First-principles data

crystal  theory  remark  result
interface of LaScO₃ with KTa₀.₂₅Sb₀.₇₅O₃ (substrate: KSbO₃(001))  a dielectric-dependent hybrid + SOC  this method failed a lab check: barrier for electrons  conduction-band edge of KTa₀.₂₅Sb₀.₇₅O₃ above that of LaScO₃ -3.800 eV
HgCdTe₂(100) [zincblende (110)]/GeSe(100) junction  r²SCAN+rVV10 with HSE06 band edges  -  valence-band edge of HgCdTe₂ above that of GeSe -0.28 eV; conduction-band edge of HgCdTe₂ above that of GeSe -1.18 eV
film of crystalline Nb₃TaN₄ on a-Al₂O₃, interfacial oxygen 2 nm⁻²  r2SCAN  a learned potential made the glass; this method failed its lab check  WF_eff 4.600 eV
Zr₃In deposited on CdSe(0001)  r²SCAN with HSE06 band edges  this method failed its lab check  n-type Schottky barrier height -0.58 eV; p-type Schottky barrier height 1.99 eV